First-principles data

Task: estimate the DFT (PBEsol) result for Mg3IrGa3Ge2 (#189) (remark: without LO-TO splitting).
Answer: ω_max(Γ) 238 cm^-1

Q: What does DFT (PBEsol) give for VMo (#74)?
A: The V/N is 14.1 Å³/atom.

Q: What does rVV10 give for ZrVSe4 (#12)?
A: The V/N is 23.5 Å³/atom.

Task: estimate the DFT (PBEsol) result for Al2B (#194) (at the lattice parameters of Al2C).
Answer: DOS within ~0.2 eV of EF 0.310 states/eV per atom